CuAu2O4 (I41/a); r2SCAN+U+rVV10; mean atomic volume: 11.8 Å^3/atom